Computed values

Sn$_{2}$CdZnS$_{2}$Cl$_{4}$ [C2/m] / LDA (remark: doubtful: it includes the strain energy of another functional's geometry) / excess enthalpy over a mechanical mixture of Cmcm CdSnSCl$_{2}$ and Cmcm ZnSnSCl$_{2}$ -1.987 meV/atom